Simulation summary

PBEsol run on (101) surface of α-cristobalite SiO2 with 4.9 NH2 groups per nm², band of the rock of CH2 bonded to C and N (mixed with the rock of CH3 bonded to C; the lower in wavenumber of 2 such; one mode per cell) at the reacting site after the step N-H* + Hf(NEtMe)4 → N-Hf(NEtMe)3* + HNEtMe, 1.6 nm² supercell (remark: such values missed their lab check in r2SCAN+rVV10; one of several forms of this termination; the product may have lower forms) finished: harmonic wavenumber = 773 cm-1